Relaxed structures from a DFT study of randomly placed Ru atoms on Ir sites in Ir (Fm-3m); 12.0 per 100 lattice sites

They can include metastable forms, forms that only their symmetry keeps from distorting, and reference structures, such as a clean host or a free molecule. Many lattices were held, and may come from another functional. Learned potentials proposed many of the starting structures, and made any amorphous part.

A periodic cell (183 Ir and 25 Ru atoms), relaxed in PBEsol with the lattice free:
208
Lattice="3.8306 -9.5606 9.5653 3.8233 -7.6475 -11.4742 13.3899 5.7337 0.0042" pbc="T T T"
Ir 5.743 -7.641 -9.555
Ru 7.639 -5.731 -9.556
Ir 11.476 -5.714 -9.565
Ir 9.58 -3.825 -9.562
Ir 13.371 -3.812 -9.567
Ir 17.207 -3.822 -9.555
Ir 15.292 -1.919 -9.581
Ir 11.473 -7.649 -7.652
Ir 9.566 -5.725 -7.661
Ir 13.381 -5.726 -7.652
Ir 7.641 -3.834 -7.655
Ru 11.47 -3.815 -7.659
Ir 13.373 -1.921 -7.66
Ru 5.74 -9.556 -7.628
Ir 9.556 -9.557 -7.644
Ir 3.84 -7.651 -7.64
Ir 7.629 -7.648 -7.646
Ir 5.747 -5.738 -7.65
Ir 17.232 -5.726 -7.637
Ir 15.306 -3.826 -7.641
Ir 15.302 0.013 -7.643
Ru 5.743 -11.459 -5.75
Ir 9.56 -11.476 -5.731
Ir 7.623 -9.56 -5.739
Ir 11.476 -9.559 -5.738
Ru 5.741 -7.66 -5.736
Ir 9.559 -7.644 -5.736
Ir 13.389 -7.646 -5.734
Ir 17.224 -7.637 -5.726
Ir 3.835 -5.736 -5.725
Ir 7.635 -5.743 -5.732
Ir 11.473 -5.731 -5.74
Ir 15.304 -5.74 -5.735
Ir 5.738 -3.837 -5.728
Ir 9.578 -3.824 -5.747
Ir 13.388 -3.83 -5.748
Ir 17.238 -3.823 -5.741
Ir 7.657 -1.904 -5.722
Ir 11.467 -1.918 -5.745
Ir 15.307 -1.906 -5.736
Ir 13.398 0.002 -5.74
Ir 9.565 -13.39 -3.817
Ir 7.641 -11.466 -3.82
Ir 11.478 -11.475 -3.824
Ir 15.316 -11.494 -3.822
Ir 5.745 -9.557 -3.834
Ir 9.557 -9.563 -3.815
Ir 13.396 -9.567 -3.82
Ir 17.225 -9.574 -3.816
Ir 19.126 -7.655 -3.815
Ir 3.845 -7.639 -3.834
Ir 7.635 -7.646 -3.828
Ir 11.476 -7.649 -3.816
Ir 15.309 -7.641 -3.815
Ru 5.743 -5.732 -3.82
Ir 9.557 -5.728 -3.818
Ir 13.397 -5.734 -3.812
Ir 17.221 -5.737 -3.822
Ir 3.842 -3.832 -3.829
Ir 7.643 -3.821 -3.796
Ir 11.465 -3.819 -3.815
Ir 15.304 -3.832 -3.807
Ir 5.747 -1.918 -3.811
Ir 9.558 -1.904 -3.802
Ir 13.387 -1.914 -3.829
Ir 7.661 -0.004 -3.813
Ir 11.459 -0.004 -3.821
Ir 15.308 0.005 -3.828
Ir 13.399 1.906 -3.827
Ir 9.574 -15.285 -1.889
Ir 7.652 -13.391 -1.9
Ir 11.471 -13.396 -1.888
Ru 15.302 -13.382 -1.902
Ir 5.746 -11.465 -1.91
Ir 9.564 -11.475 -1.897
Ir 13.406 -11.481 -1.892
Ir 17.213 -11.484 -1.899
Ir 21.027 -11.471 -1.899
Ru 7.647 -9.558 -1.914
Ir 11.472 -9.564 -1.905
Ir 15.305 -9.564 -1.9
Ru 19.135 -9.567 -1.905
Ir 9.557 -7.657 -1.908
Ir 17.214 -7.65 -1.905
Ir 5.74 -7.643 -1.915
Ir 13.401 -7.647 -1.907
Ir 3.843 -5.735 -1.915
Ir 7.644 -5.719 -1.92
Ir 11.473 -5.726 -1.909
Ru 15.299 -5.731 -1.905
Ir 1.916 -3.823 -1.912
Ru 5.754 -3.828 -1.918
Ru 9.552 -3.807 -1.9
Ir 13.399 -3.832 -1.908
Ir 17.211 -3.823 -1.904
Ir 3.838 -1.926 -1.917
Ru 7.671 -1.916 -1.904
Ir 11.445 -1.908 -1.903
Ir 15.31 -1.916 -1.894
Ir 5.744 0.005 -1.913
Ru 9.556 -0.014 -1.902
Ir 13.395 0.003 -1.907
Ir 11.461 1.912 -1.9
Ir 13.378 3.831 -1.907
Ir 7.654 -15.29 0.001
Ru 9.581 -13.392 0.001
Ir 7.659 -11.476 -0.005
Ir 11.475 -11.483 0.009
Ru 15.309 -11.488 0.001
Ir 5.736 -9.55 -0.009
Ir 9.552 -9.563 -0.005
Ir 13.404 -9.571 0.007
Ir 17.219 -9.572 -0.005
Ir 7.651 -7.653 -0.009
Ir 19.135 -7.657 -0.002
Ru 3.833 -7.647 -0.001
Ir 11.476 -7.646 0.008
Ir 15.304 -7.646 -0.001
Ir 5.733 -5.737 -0.011
Ir 9.566 -5.725 -0.005
Ir 13.4 -5.742 -0.002
Ir 17.213 -5.741 -0.001
Ir 3.839 -3.823 -0.007
Ir 7.665 -3.807 -0.029
Ir 11.461 -3.816 -0.006
Ir 15.313 -3.825 0.001
Ir 1.917 -1.911 0.002
Ir 5.754 -1.922 -0.018
Ru 9.552 -1.913 -0.03
Ir 13.387 -1.915 0.004
Ir 3.83 0.006 0.011
Ir 7.662 -0.023 -0.02
Ir 11.46 -0.013 -0.008
Ir 15.314 -0.013 0.007
Ir 5.74 1.925 0.009
Ir 9.562 1.916 -0.001
Ir 13.38 1.924 0.009
Ru 11.476 3.822 -0.004
Ir 7.659 -13.392 1.92
Ir 5.747 -11.478 1.928
Ir 9.569 -11.485 1.907
Ir 13.408 -11.477 1.919
Ir 7.656 -9.564 1.913
Ir 11.488 -9.565 1.93
Ir 15.298 -9.572 1.929
Ir 5.729 -7.652 1.904
Ir 9.567 -7.651 1.921
Ir 13.395 -7.664 1.925
Ir 17.227 -7.654 1.923
Ir 3.829 -5.739 1.904
Ir 7.651 -5.737 1.913
Ir 11.475 -5.736 1.923
Ir 15.31 -5.741 1.919
Ir 1.911 -3.814 1.926
Ir 5.74 -3.822 1.91
Ir 9.565 -3.815 1.903
Ir 13.392 -3.829 1.92
Ir 17.217 -3.822 1.91
Ir 3.816 -1.908 1.927
Ir 7.663 -1.913 1.896
Ir 11.475 -1.911 1.906
Ir 15.313 -1.914 1.914
Ir 5.736 0.009 1.912
Ir 9.564 -0.002 1.902
Ir 13.394 0.004 1.917
Ir 11.474 1.917 1.904
Ir 7.648 -11.483 3.828
Ir 5.732 -9.561 3.835
Ru 13.391 -9.561 3.831
Ir 9.57 -9.546 3.839
Ir 3.827 -7.656 3.836
Ir 7.664 -7.65 3.839
Ir 15.296 -7.657 3.839
Ir 11.483 -7.647 3.848
Ru 19.123 -7.646 3.831
Ir 5.742 -5.741 3.826
Ir 9.577 -5.745 3.85
Ir 13.384 -5.731 3.849
Ir 17.227 -5.741 3.844
Ir 3.811 -3.812 3.841
Ir 7.655 -3.826 3.822
Ir 11.49 -3.837 3.846
Ir 15.302 -3.826 3.847
Ir 9.569 -1.914 3.822
Ir 13.395 -1.922 3.846
Ir 11.484 -0.012 3.83
Ir 15.305 0.005 3.841
Ir 5.733 -11.471 5.734
Ir 7.664 -9.558 5.744
Ir 5.738 -7.663 5.74
Ir 13.382 -7.659 5.746
Ru 9.576 -7.645 5.743
Ir 3.82 -5.731 5.741
Ir 7.667 -5.745 5.741
Ru 11.481 -5.742 5.746
Ir 15.305 -5.731 5.74
Ir 9.58 -3.838 5.744
Ru 13.39 -3.837 5.748
Ru 17.214 -3.829 5.744
Ir 11.487 -1.932 5.738
Ir 15.305 -1.929 5.744
Ir 11.487 -7.648 7.642
Ir 9.589 -5.744 7.648
Ir 5.73 -9.559 7.651
Ir 3.815 -7.659 7.652
Ir 7.664 -7.648 7.65
Ir 13.387 -5.731 7.662
Ir 15.305 -3.83 7.654

A periodic cell (183 Ir and 25 Ru atoms), relaxed in PBEsol with the lattice free:
208
Lattice="3.8232 -7.6498 -11.4741 -11.4758 3.8234 -7.6507 7.6511 11.4753 -3.8236" pbc="T T T"
Ir -0.011 5.755 -21.053
Ir -1.914 3.827 -21.038
Ir -5.743 -1.934 -19.125
Ir -3.827 0 -19.122
Ir -1.909 1.911 -19.116
Ir -3.827 3.823 -19.132
Ir 0.001 3.811 -19.107
Ir -1.907 5.741 -19.131
Ir 1.92 5.739 -19.118
Ir -0.008 7.649 -19.132
Ir -5.739 -3.829 -17.231
Ir -7.664 -1.936 -17.221
Ir -3.836 -1.92 -17.229
Ir -5.741 -0.002 -17.213
Ir -1.899 0.008 -17.21
Ru 1.901 0.015 -17.195
Ir -3.822 1.912 -17.206
Ru 0.017 1.913 -17.195
Ir 3.805 1.909 -17.2
Ir -1.899 3.815 -17.199
Ir 1.902 3.811 -17.193
Ir 5.723 3.84 -17.211
Ir -3.831 5.741 -17.216
Ir 0.003 5.726 -17.204
Ru 3.82 5.733 -17.206
Ir 1.925 7.637 -17.208
Ir -1.918 7.65 -17.217
Ir -0.009 9.562 -17.212
Ir -3.819 -3.835 -15.291
Ir -0.001 -3.819 -15.293
Ir -5.738 -1.919 -15.3
Ir -1.903 -1.913 -15.295
Ir 1.908 -1.901 -15.296
Ir -7.654 -0.003 -15.302
Ir -3.821 -0.005 -15.296
Ir 0.022 0.012 -15.308
Ir 3.807 0 -15.299
Ir -5.75 1.921 -15.297
Ir -1.891 1.917 -15.307
Ru 1.893 1.913 -15.314
Ir 5.731 1.912 -15.301
Ir -3.823 3.824 -15.297
Ru 0.009 3.804 -15.303
Ir 3.811 3.824 -15.302
Ir 7.657 3.823 -15.294
Ru 11.466 3.827 -15.29
Ir -1.905 5.73 -15.299
Ir 1.91 5.735 -15.302
Ir 5.731 5.739 -15.303
Ir 0.012 7.643 -15.29
Ir 3.82 7.641 -15.298
Ir -3.827 7.656 -15.301
Ir -1.918 9.568 -15.298
Ir 1.916 9.551 -15.288
Ir -0.002 -5.744 -13.384
Ir -1.91 -3.828 -13.391
Ir 1.909 -3.81 -13.388
Ir -3.823 -1.916 -13.39
Ru 0.003 -1.907 -13.382
Ru 3.821 -1.913 -13.39
Ir -5.74 0.001 -13.388
Ir -1.901 -0.002 -13.384
Ir 1.91 0.002 -13.388
Ir 5.721 -0.01 -13.381
Ir -7.662 1.918 -13.395
Ir -3.831 1.916 -13.384
Ir 0.019 1.92 -13.402
Ir 3.811 1.913 -13.384
Ir 7.661 1.927 -13.389
Ir -5.752 3.824 -13.389
Ir -1.9 3.818 -13.39
Ir 1.901 3.808 -13.393
Ir 5.737 3.835 -13.376
Ru 9.571 3.829 -13.396
Ir -3.825 5.739 -13.392
Ir 0.01 5.738 -13.386
Ir 3.825 5.743 -13.378
Ir 7.651 5.738 -13.367
Ir -1.91 7.645 -13.387
Ru 1.918 7.644 -13.384
Ir 5.742 7.647 -13.371
Ir -5.743 7.652 -13.39
Ir 3.814 9.55 -13.376
Ir -3.835 9.582 -13.398
Ir 0.006 9.553 -13.387
Ir -1.928 11.482 -13.395
Ir 1.917 -5.751 -11.466
Ir -0.007 -3.812 -11.483
Ir 3.82 -3.822 -11.491
Ir -1.91 -1.909 -11.482
Ir 1.911 -1.916 -11.488
Ir 5.727 -1.915 -11.478
Ir -7.652 -0.009 -11.47
Ir -3.819 0.007 -11.464
Ir 0.008 0.007 -11.482
Ir 3.81 0 -11.485
Ir -9.576 1.904 -11.476
Ir -5.728 1.911 -11.465
Ir -1.91 1.915 -11.452
Ru 1.899 1.913 -11.47
Ir 5.734 1.913 -11.474
Ir -7.66 3.833 -11.477
Ir -3.821 3.818 -11.463
Ir 0.01 3.814 -11.456
Ir 3.821 3.828 -11.477
Ir 7.645 3.835 -11.481
Ir -5.742 5.735 -11.474
Ir -1.901 5.735 -11.463
Ir 1.906 5.748 -11.461
Ir 9.55 5.74 -11.485
Ru 5.748 5.751 -11.478
Ir -3.822 7.646 -11.471
Ir 0.021 7.643 -11.465
Ir 3.812 7.64 -11.471
Ru 7.631 7.64 -11.474
Ir 1.911 9.548 -11.474
Ir -5.736 9.57 -11.483
Ir -1.912 9.564 -11.475
Ir -3.84 11.477 -11.487
Ir 0.011 11.471 -11.471
Ir -1.91 13.398 -11.47
Ir 1.9 -3.822 -9.557
Ir 3.826 -1.906 -9.553
Ir -5.725 0.012 -9.564
Ir -1.907 0.018 -9.558
Ir 1.909 0.017 -9.566
Ir 5.725 0.001 -9.556
Ir -7.658 1.92 -9.559
Ru -3.823 1.912 -9.561
Ru 0.011 1.922 -9.562
Ir 3.814 1.906 -9.561
Ir -9.559 3.83 -9.559
Ir -5.737 3.817 -9.553
Ir -1.895 3.811 -9.553
Ir 1.887 3.814 -9.559
Ir 5.734 3.833 -9.571
Ir -7.662 5.726 -9.561
Ir -3.824 5.741 -9.564
Ru 0.013 5.735 -9.554
Ir 3.828 5.749 -9.568
Ir 7.637 5.758 -9.569
Ir -5.744 7.644 -9.562
Ir -1.902 7.639 -9.553
Ru 1.906 7.634 -9.569
Ir 5.754 7.652 -9.557
Ir 9.545 7.653 -9.564
Ir 0.011 9.543 -9.566
Ir -3.826 9.567 -9.56
Ir 3.833 9.552 -9.551
Ir -1.908 11.478 -9.559
Ir 1.923 11.484 -9.558
Ir -0.001 13.395 -9.567
Ir -0.002 -1.918 -9.548
Ir 1.913 -1.912 -7.653
Ir -0.001 0.015 -7.659
Ir -5.726 1.92 -7.651
Ir -1.918 1.925 -7.657
Ir 1.9 1.914 -7.661
Ru -7.647 3.821 -7.655
Ru -0.004 3.828 -7.669
Ir 3.818 3.825 -7.656
Ir -1.893 5.729 -7.652
Ir 1.892 5.739 -7.665
Ir 0.001 7.639 -7.654
Ir 1.917 9.551 -7.66
Ir 3.827 11.476 -7.66
Ir -1.907 -1.918 -7.644
Ir -3.826 0.011 -7.646
Ru 3.824 0 -7.65
Ir 5.729 1.902 -7.648
Ir -3.822 3.813 -7.65
Ir -5.74 5.731 -7.645
Ir 5.744 5.758 -7.643
Ir -3.81 7.66 -7.633
Ir 3.837 7.661 -7.647
Ru 7.629 7.661 -7.647
Ru 5.742 9.544 -7.637
Ir -1.918 9.553 -7.627
Ir 0.001 11.473 -7.639
Ru 5.75 7.661 -5.76
Ir -0.007 -1.935 -5.724
Ir -1.915 0.005 -5.733
Ir 1.913 0.008 -5.739
Ru -3.821 1.912 -5.745
Ir 0.007 1.914 -5.734
Ir 3.814 1.907 -5.736
Ir -5.738 3.816 -5.748
Ir -1.912 3.822 -5.744
Ir 1.901 3.808 -5.739
Ir 0.001 5.737 -5.747
Ir 3.837 5.745 -5.745
Ir -3.818 5.75 -5.735
Ir 1.912 7.649 -5.74
Ir 3.845 9.549 -5.741
Ir 7.635 9.557 -5.748
Ir 5.749 11.464 -5.74
Ir -0.008 -0.002 -3.82
Ir -5.737 1.914 -3.83
Ir -1.921 1.914 -3.833
Ru 1.91 1.914 -3.826
Ir 0.003 3.829 -3.821
Ir 3.813 3.823 -3.823
Ir 1.904 5.736 -3.82
Ir 3.826 7.65 -3.831
Ir 5.748 9.573 -3.828
Ir 0.013 1.896 -1.91
Ir 1.9 3.82 -1.92
Ir 3.822 5.735 -1.916

A periodic cell (183 Ir and 25 Ru atoms), relaxed in PBEsol with the lattice free:
208
Lattice="-0.0001 11.4723 -7.6488 0.0003 -7.6485 -11.4734 -15.3082 0.0002 0.0002" pbc="T T T"
Ir -3.82 3.824 -19.118
Ir -11.478 1.909 -17.214
Ir -7.652 1.9 -17.219
Ir -3.832 1.916 -17.222
Ru 0 1.918 -17.223
Ir -13.406 3.837 -17.23
Ir -9.577 3.837 -17.212
Ir -5.739 3.821 -17.216
Ir -1.893 3.825 -17.229
Ir -13.382 -1.91 -15.295
Ir -9.572 -1.905 -15.292
Ir -5.745 -1.91 -15.293
Ir -15.304 0.005 -15.301
Ir -11.471 -0.008 -15.301
Ir -7.665 0.008 -15.299
Ir -3.828 0.001 -15.299
Ir -13.399 1.914 -15.303
Ir -9.563 1.904 -15.297
Ir -5.752 1.912 -15.288
Ir -1.903 1.911 -15.31
Ir -15.304 3.82 -15.317
Ir -11.477 3.829 -15.305
Ir -7.658 3.822 -15.279
Ir -3.831 3.82 -15.299
Ir -13.382 5.74 -15.314
Ir -9.555 5.741 -15.298
Ir -5.761 5.747 -15.288
Ir -1.916 5.731 -15.301
Ir -13.374 -3.836 -13.375
Ir -9.581 -3.832 -13.373
Ir -5.751 -3.827 -13.377
Ir -1.907 -3.829 -13.368
Ru -11.482 -1.924 -13.383
Ir -7.661 -1.928 -13.379
Ir -3.817 -1.917 -13.376
Ir -0.003 -1.921 -13.374
Ir -13.387 -0.013 -13.385
Ir -9.566 -0.005 -13.382
Ir -5.75 0.005 -13.38
Ir -1.913 -0.011 -13.38
Ir -11.477 1.908 -13.385
Ru -7.654 1.913 -13.387
Ir -3.828 1.906 -13.384
Ir -0.003 1.917 -13.388
Ir -13.388 3.826 -13.391
Ir -9.55 3.837 -13.375
Ir -5.764 3.824 -13.384
Ir -1.916 3.823 -13.389
Ir -11.47 5.739 -13.38
Ir -3.829 5.734 -13.389
Ir 0 5.739 -13.384
Ru -7.665 5.751 -13.388
Ir -11.496 -7.63 -11.462
Ru 0 -7.64 -11.47
Ru -13.382 -5.737 -11.466
Ir -9.582 -5.713 -11.462
Ir -5.75 -5.733 -11.472
Ru -1.9 -5.743 -11.469
Ru -11.489 -3.834 -11.482
Ru -7.659 -3.825 -11.474
Ir -3.811 -3.825 -11.477
Ir -0.002 -3.834 -11.474
Ir -13.372 -1.922 -11.481
Ir -9.575 -1.929 -11.478
Ir -5.753 -1.922 -11.474
Ru -1.917 -1.909 -11.473
Ir -11.479 -0.009 -11.481
Ir -7.653 0.015 -11.472
Ir -3.821 -0.009 -11.469
Ir -0.009 -0.01 -11.476
Ir -13.391 1.908 -11.477
Ir -9.554 1.908 -11.475
Ir -5.76 1.909 -11.47
Ir -1.914 1.914 -11.471
Ir -15.305 3.823 -11.471
Ir -11.464 3.833 -11.476
Ir -7.662 3.822 -11.476
Ir -3.84 3.821 -11.474
Ir -13.391 5.733 -11.472
Ru -9.553 5.736 -11.488
Ir -5.754 5.737 -11.492
Ir -1.918 5.738 -11.472
Ir -15.304 7.649 -11.475
Ir -11.461 7.643 -11.469
Ir -3.833 7.646 -11.471
Ir -7.675 7.655 -11.491
Ir -15.301 -5.741 -9.595
Ru -11.491 -5.727 -9.581
Ir -7.658 -5.72 -9.567
Ir -3.82 -5.735 -9.574
Ir -13.377 -3.841 -9.583
Ir -9.572 -3.833 -9.567
Ir -5.757 -3.826 -9.559
Ir -1.911 -3.83 -9.581
Ir -11.483 -1.928 -9.573
Ir -7.651 -1.932 -9.555
Ir -3.82 -1.918 -9.569
Ir -0.012 -1.914 -9.57
Ir -13.394 -0.004 -9.561
Ir -9.556 0.001 -9.559
Ir -5.753 0.011 -9.551
Ir -1.917 -0.008 -9.567
Ir -11.482 1.917 -9.553
Ru -7.646 1.913 -9.554
Ir -9.56 3.823 -9.572
Ir -5.751 3.811 -9.555
Ir -1.907 3.824 -9.55
Ir -11.484 5.741 -9.556
Ir -7.665 5.74 -9.567
Ir -3.823 5.739 -9.557
Ir -13.394 7.644 -9.553
Ir -9.565 7.651 -9.581
Ir -5.745 7.659 -9.563
Ir -1.911 7.653 -9.556
Ir -15.304 9.582 -9.557
Ir -11.472 9.563 -9.571
Ir -7.66 9.575 -9.57
Ir -3.835 9.567 -9.554
Ir -3.837 1.91 -9.548
Ir 0 1.919 -9.55
Ir -13.399 3.833 -9.542
Ir -15.297 5.725 -9.543
Ir -11.476 -3.831 -7.654
Ir -0.001 -3.826 -7.654
Ir -3.842 0.008 -7.653
Ir -9.552 1.909 -7.655
Ru -5.748 1.911 -7.659
Ir -7.649 3.815 -7.662
Ir -3.838 7.663 -7.651
Ru -5.741 9.56 -7.651
Ir -7.649 11.459 -7.652
Ru -7.656 -3.827 -7.632
Ir -3.831 -3.824 -7.649
Ir -13.39 -1.913 -7.648
Ir -9.552 -1.924 -7.646
Ir -5.762 -1.918 -7.639
Ir -1.913 -1.91 -7.646
Ir -11.475 0.002 -7.647
Ir -7.648 0.01 -7.643
Ir 0 -0.001 -7.646
Ir -13.405 1.921 -7.647
Ir -1.912 1.919 -7.645
Ru -15.298 3.836 -7.648
Ir -11.487 3.832 -7.644
Ir -3.836 3.816 -7.646
Ru -13.401 5.734 -7.649
Ir -9.576 5.747 -7.64
Ir -5.741 5.739 -7.649
Ir -1.897 5.729 -7.647
Ir -15.298 7.65 -7.639
Ir -11.475 7.647 -7.643
Ir -7.656 7.655 -7.644
Ir -13.408 9.567 -7.638
Ir -9.566 9.559 -7.638
Ir -1.897 9.573 -7.643
Ir -15.297 5.725 -5.754
Ir -13.383 -3.821 -5.738
Ir -9.542 -3.822 -5.733
Ir -5.776 -3.821 -5.746
Ir -1.917 -3.822 -5.737
Ir -15.306 -1.904 -5.727
Ir -11.466 -1.903 -5.721
Ru -7.664 -1.911 -5.724
Ir -3.833 -1.906 -5.739
Ir -13.397 0.01 -5.714
Ir -9.549 -0.008 -5.712
Ir -5.762 0 -5.736
Ir -1.907 0.004 -5.726
Ir -15.296 1.911 -5.724
Ir -11.488 1.912 -5.716
Ir -7.658 1.905 -5.726
Ir -3.83 1.913 -5.737
Ir -13.402 3.821 -5.741
Ir -9.572 3.813 -5.728
Ir -5.742 3.81 -5.745
Ir -1.901 3.822 -5.741
Ir -11.48 5.738 -5.743
Ir -7.662 5.744 -5.74
Ir -3.829 5.735 -5.739
Ir -13.401 7.649 -5.743
Ru -9.57 7.651 -5.736
Ir -5.741 7.658 -5.743
Ir -1.902 7.659 -5.739
Ir -13.403 -1.901 -3.822
Ru -9.551 -1.906 -3.837
Ir -5.758 -1.906 -3.833
Ir -1.908 -1.907 -3.824
Ru -15.295 0.006 -3.815
Ir -11.466 0.007 -3.826
Ru -7.673 -0.011 -3.833
Ir -3.836 -0.001 -3.825
Ru -13.398 1.905 -3.819
Ru -9.562 1.903 -3.823
Ir -5.752 1.908 -3.827
Ir -1.902 1.897 -3.823
Ir -15.295 3.817 -3.822
Ir -11.481 3.821 -3.813
Ir -7.666 3.816 -3.829
Ir -3.828 3.826 -3.82
Ir -1.916 5.737 -3.828
Ir -13.406 0.022 -1.911
Ir -9.564 0.005 -1.939
Ir -5.75 -0.007 -1.913
Ir -1.894 0.011 -1.902
Ir -15.302 1.9 -1.908
Ir -11.488 1.915 -1.913
Ir -7.663 1.907 -1.921
Ir -3.817 1.909 -1.903
